compound  case  theory  shortest Mg-Mo distance from the solute [Å]  Bader charge of the Mg solute [e]  Voronoi volume of the Mg solute [Å³]
Mg at the Σ11 (332)[1-10] symmetric tilt grain boundary in bcc Mo  site of lowest segregation energy, one solute atom per 0.93 nm²  r²SCAN  2.78  1.56  17.7